DFT results

BeZn2STe2 (space group P63mc), (10-10) surface, 10.4 Å film by r2SCAN+rVV10+SOC => VBM depth below vacuum 5.21 eV
MgRb2Cl2Br2 (space group I4/mmm, #139), (100) surface, slab thickness = 12.5 Å by r²SCAN => VBM depth below vacuum 6.00 eV
hexagonal Gd2O2S (space group P-3m1), (11-20) surface, 5.7 Å film by GGA-PBEsol => VBM depth below vacuum 4.01 eV
AgBa2LiP2 (space group P-6m2, #187), (11-20) surface, slab thickness = 8.9 Å by WC => VBM depth below vacuum 3.10 eV